- tetragonal CsHF2, (100) surface plane, t_film = 15.3 Å: DFT (PBEsol) electron affinity (EA) 1.09 eV
- PtSSe (P21/m), sheet, 1 layer: rev-vdW-DF2 electron affinity (EA) 4.66 eV
- InAlPAs (R3m), (11-20) surface plane, t_film = 4.1 Å: HSE06 hybrid DFT electron affinity (EA) 3.42 eV
- InAl2P3 (Imm2), (010) surface, 11.9 Å film: r2SCAN meta-GGA electron affinity (EA) 4.40 eV
- Sb4Se3S3, sheet: DFT (PBE) (remark: doubtful) electron affinity (EA) 4.50 eV
- stishovite (SiO2), (110) surface plane, t_film = 14.8 Å: r2SCAN meta-GGA electron affinity (EA) 3.54 eV [experiment: SiO2 (amorphous): electron affinity = 0.9 eV (298 K)]
- hieratite (K2SiF6), (110) surface plane, t_film = 8.6 Å: DFT (PBEsol) electron affinity (EA) 1.44 eV
- ferroelectric LiTaO3 (R3c), (11-20) surface plane, t_film = 10.4 Å: DFT (PBE) electron affinity (EA) 3.17 eV
- PbCdTe2 (R-3m), (11-20) surface plane, t_film = 11.2 Å: DFT (PBE) electron affinity (EA) 4.56 eV
- InGa2As3 (Imm2), (010) surface, 18.3 Å film: PBE+D3 electron affinity (EA) 4.16 eV
- Sr2AgAuBi2 (P-6m2), (11-20) surface, 9.8 Å film: HSE06+D3(BJ) electron affinity (EA) 3.40 eV
- Si3Ge2Sn (P3m1), (11-20) surface plane, H-terminated 8.1 Å slab: RPBE electron affinity (EA) 3.21 eV
- zincblende SiGe, (110) surface plane, H-terminated 4.0 Å slab: HSE06@PBE electron affinity (EA) 2.55 eV
- GeBiSbTe4 (R3m), atomically thin sheet, number of layers: 2: rev-vdW-DF2 (remark: doubtful) electron affinity (EA) 4.36 eV
- PbMgSe2 (R-3m), (11-20) surface plane, t_film = 4.1 Å: r2SCAN meta-GGA electron affinity (EA) 2.82 eV
- Sn3SSeTe (P3m1), (11-20) surface, 4.2 Å film: HSE06 hybrid DFT electron affinity (EA) 3.44 eV
- beta-Mg2Si, (110) surface plane, t_film = 9.0 Å: r2SCAN meta-GGA electron affinity (EA) 3.22 eV
- Sb3GaSe4Te2 (Cm), sheet, 2 layers: r2SCAN+D4 (remark: doubtful) electron affinity (EA) 4.26 eV
- wurtzite GaAs, (11-20) surface plane, t_film = 4.1 Å: RPBE electron affinity (EA) 3.37 eV [experiment: GaAs (F-43m): electron affinity = 4.07 eV (p-type)]
- Ga3Al2Sb5 (R3m), (11-20) surface plane, t_film = 8.8 Å: DFT (PBE) electron affinity (EA) 3.95 eV
- Zn2SSe (P6_3mc), (10-10) surface plane, t_film = 13.4 Å: DFT-LDA electron affinity (EA) 4.12 eV
- MgZnO2 (R-3m), (10-10) surface, 3.5 Å film: DFT (PBE) electron affinity (EA) 4.10 eV
- ZnO (F-43m), (110) surface plane, t_film = 4.8 Å: HSE06@PBE electron affinity (EA) 4.21 eV [experiment: ZnO (P63mc): electron affinity = 4.4 eV]
- AlBN2 (R3m), (11-20) surface plane, t_film = 4.3 Å: DFT (PBEsol) electron affinity (EA) 3.83 eV
- InGaSe2, substitutional zinc impurity at the indium site in a sheet, 1 in every 8 substituted: r2SCAN+rVV10 (remark: doubtful) electron affinity (EA) 5.30 eV
- InAlO3 (R3c), (11-20) surface plane, t_film = 5.2 Å: HSE06 hybrid DFT electron affinity (EA) 4.41 eV
- InGaAlAs3 (P3m1), (11-20) surface plane, t_film = 4.1 Å: DFT (PBEsol) electron affinity (EA) 3.72 eV
- Ge2SSe, atomically thin sheet: r2SCAN meta-GGA electron affinity (EA) 3.17 eV
- InGaPSb (R3m), (11-20) surface plane, t_film = 8.6 Å: DFT (PBE) electron affinity (EA) 3.95 eV
- InGaSb2 (P3m1), (11-20) surface, 9.1 Å film: r2SCAN meta-GGA electron affinity (EA) 3.81 eV
- Mg4ZnO5 (Immm), (010) surface plane, t_film = 8.4 Å: DFT (PBEsol) electron affinity (EA) 2.18 eV
- SnTe2 (Pa-3), (001) surface plane, t_film = 7.5 Å: DFT (PBEsol) electron affinity (EA) 3.79 eV